Computed values

- Mg3ZnO4 [Cmmm]: MACE-MPA-0 (machine-learned potential) volume per atom 9.8 Å³/atom
- AuGaGeSe4 [I-4]: PET-OMat-S+D3(BJ) (machine-learned potential) volume per atom 24.4 Å³/atom